Q: What does r²SCAN give for an O vacancy near the amorphous-Al2O3/bixbyite-In2O3(001) interface (7.2 Å deep on the bixbyite In2O3 side of interface 2, site bound to 4 In) (remark: one site in one model; one charge is only metastable; the same calculation in HSE06 missed its lab check)?
A: The transition level above valence band of bixbyite In2O3 (+2/+1) is 1.93 eV and the transition level above valence band of bixbyite In2O3 (+1/0) is 2.07 eV.